DFT results

SnCuAu2 (space group R3m) by r²SCAN -> shortest Au–Cu bond length 2.62 Å, shortest Cu–Sn bond length 2.62 Å
Sn3Au3K (space group Pmmn) by r²SCAN -> shortest Au–Sn bond length 2.77 Å, shortest K–Au bond length 3.44 Å
LiBiMnBr6 (space group P-31c) by r²SCAN+U+rVV10 -> shortest Mn–Br bond length 2.70 Å, shortest Li–Br bond length 2.79 Å, shortest Bi–Br bond length 2.86 Å
Ga3PdSr3 (space group C2/m) by r²SCAN -> shortest Pd–Ga bond length 2.57 Å, dNN(Ga–Ga) 2.64 Å, shortest Sr–Ga bond length 3.25 Å
Y2CoIr3Ge4 (space group P-4m2) by r²SCAN -> shortest Ir–Ge bond length 2.42 Å, shortest Co–Ge bond length 2.44 Å, shortest Y–Ir bond length 3.17 Å
C12H26N2O10 (space group P-1) by r²SCAN+rVV10 -> shortest H–O bond length 0.99 Å, shortest H–N bond length 1.02 Å, shortest C–H bond length 1.09 Å, shortest C–O bond length 1.23 Å
Rb2Tl2PdO6 (space group C2/m) by r²SCAN -> shortest Pd–O bond length 2.02 Å, shortest Tl–O bond length 2.30 Å, shortest Rb–O bond length 2.82 Å
PdIrBr6 (space group C2/m) by r²SCAN+rVV10 -> shortest Ir–Br bond length 2.45 Å, shortest Pd–Br bond length 2.45 Å
Rh2ZrY (space group P4/mmm) by r²SCAN -> shortest Y–Rh bond length 2.90 Å, shortest Zr–Rh bond length 2.90 Å
GaSr2BaO (space group P4/mmm) by r²SCAN+rVV10 -> shortest Sr–O bond length 2.55 Å, shortest Ba–O bond length 2.72 Å, shortest Ba–Ga bond length 3.60 Å
AlAu5Sc4 (space group P4/mmm) by r²SCAN -> shortest Au–Al bond length 2.82 Å, shortest Sc–Au bond length 2.90 Å
AmFeSrKO6 (space group F-43m) by r²SCAN+U -> shortest Fe–O bond length 1.99 Å, shortest Am–O bond length 2.07 Å, shortest K–O bond length 2.87 Å, shortest Sr–O bond length 2.87 Å
TiMnB3 (space group Cmcm) by r²SCAN -> dNN(B–B) 1.74 Å, shortest Mn–B bond length 2.18 Å, shortest Ti–B bond length 2.34 Å
ZnLa6Ge (space group I4/mmm) by r²SCAN -> shortest La–Ge bond length 3.24 Å, shortest La–Zn bond length 3.24 Å, dNN(La–La) 3.25 Å
GaPd3Sr2Ge4 (space group P-4m2) by r²SCAN -> shortest Pd–Ge bond length 2.52 Å, shortest Ga–Ge bond length 2.61 Å, shortest Sr–Ge bond length 3.30 Å
C8H20N6NiS2 (space group P-1) by r²SCAN+rVV10 -> shortest N–H bond length 1.03 Å, shortest C–H bond length 1.09 Å, shortest C–N bond length 1.30 Å, dNN(N–N) 1.45 Å, shortest C–S bond length 1.74 Å, shortest Ni–N bond length 1.96 Å
Rh5Mg2B2P (space group P4/mbm) by r²SCAN -> shortest Rh–B bond length 2.16 Å, shortest Rh–P bond length 2.50 Å, shortest Mg–B bond length 2.61 Å
PtNiSi (space group P4/nmm) by r²SCAN -> shortest Ni–Si bond length 2.30 Å, shortest Pt–Si bond length 2.36 Å
Np2AsON (space group P3m1) by r²SCAN -> shortest Np–N bond length 2.29 Å, shortest Np–O bond length 2.31 Å, shortest Np–As bond length 2.94 Å
CuNa5O2Se (space group P4/mmm) by r²SCAN -> shortest Cu–O bond length 1.78 Å, shortest Na–O bond length 2.30 Å, shortest Na–Se bond length 3.05 Å
Na2NpMoO6 (space group P21/c) by r²SCAN+U -> shortest Mo–O bond length 1.98 Å, shortest Np–O bond length 2.02 Å, shortest Na–O bond length 2.37 Å
Cs2ZnS2 (space group Ibam) by r²SCAN+rVV10 -> shortest Zn–S bond length 2.38 Å, shortest Cs–S bond length 3.47 Å
La2MgZn4In3 (space group P-4m2) by r²SCAN -> shortest Zn–In bond length 2.59 Å, shortest Mg–Zn bond length 2.74 Å, shortest La–In bond length 3.41 Å
Co17Sc2 (space group R-3m) by r²SCAN -> dNN(Co–Co) 2.27 Å, shortest Sc–Co bond length 2.85 Å
TiNp2Rb2S6 (space group C2/m) by r²SCAN+rVV10 -> shortest Ti–S bond length 2.50 Å, shortest Np–S bond length 2.76 Å, shortest Rb–S bond length 3.28 Å
HoSm2Cs3Te6 (space group C2/m) by r²SCAN+rVV10 -> shortest Ho–Te bond length 3.09 Å, shortest Sm–Te bond length 3.15 Å, shortest Cs–Te bond length 3.76 Å
CuAgLa2O2Se2 (space group P-4m2) by r²SCAN -> shortest La–O bond length 2.38 Å, shortest Ag–Se bond length 2.65 Å, shortest Cu–Se bond length 2.65 Å
magnesium indium sulfide (MgIn2S4) (space group I-42m) by r²SCAN+rVV10 -> shortest Mg–S bond length 2.44 Å, shortest In–S bond length 2.47 Å
Al2ZnPt4Mg (space group R-3m) by r²SCAN -> shortest Pt–Zn bond length 2.62 Å, shortest Pt–Al bond length 2.64 Å, shortest Mg–Pt bond length 2.68 Å
Ga2Rh2Sr (space group P4/nmm) by r²SCAN -> shortest Rh–Ga bond length 2.49 Å, shortest Sr–Rh bond length 3.23 Å
Zn2Ag10La (space group Fmmm) by r²SCAN -> dNN(Ag–Ag) 2.68 Å, dNN(Zn–Zn) 2.68 Å, shortest Ag–Zn bond length 2.69 Å, shortest La–Ag bond length 3.33 Å
ScCo4Ru (space group F-43m) by r²SCAN -> dNN(Co–Co) 2.38 Å, shortest Co–Ru bond length 2.80 Å, shortest Sc–Co bond length 2.80 Å